Simulation summary

[HISS] TaW3S7Se [Cm]: electronic DOS in a window of about ±0.4 eV centered on the Fermi energy = 0.177 states/eV per atom
[vdW-DF3-opt2] Ti3Nb2Ru5 [P-1]: electronic DOS in a window of about ±0.4 eV centered on the Fermi energy = 0.782 states/eV per atom
[DFT-PBEsol] β-tungsten monoboride, rhenium incorporated on the tungsten sublattice (Re_{W}), on 1 of 14 sublattice sites: electronic DOS in a window of about ±0.4 eV centered on the Fermi energy = 0.388 states/eV per atom
[HISS] TiSnS2Se2 [Cm], neutral S-on-Ti antisite, 36-atom cell: electronic DOS in a window of about ±0.4 eV centered on the Fermi energy = 0.023 states/eV per atom